Crystal & Space group & Case & Method & Quadrupole coupling eQVzz/h of ⁶⁷Zn [MHz] & Net spin on the atom (in its Voronoi cell) [electrons] \\
\hline
wurtzite OZn & P6$_{3}$mc & N-S pair (N$_{O}$–S$_{O}$), charge 0, spin 1/2, about Cs symmetry, nucleus: Zn with 1 N at 1.97 Å and 3 O at 2.00 Å, 1.97 Å from the atom with the most spin & r2SCAN on HSE06 geometries & -9.96 & 0.015 \\